First-principles data

Compound  System  Functional  Remark  ¹⁷O quadrupolar coupling constant C_Q [MHz]
amorphous InGaZnO4 (a-InGaZnO4)  O atom (bonded to 1 In, 1 Ga and 2 Zn; 3.11 Å from the defect) at interstitial H (charge -1; as a hydroxyl; nearest metals Ga at 2.2 Å, Zn at 2.4 Å, Ga at 2.4 Å, In at 2.9 Å and Ga at 3.0 Å)  LAK on r²SCAN geometries  such values missed their lab check; a learned potential made the glass; metals trap two of the electrons, and in HSE06 such forms are almost never as stable as charge +1; includes a lasting rearrangement of the glass; the sign means little, as η is near 1  -2.51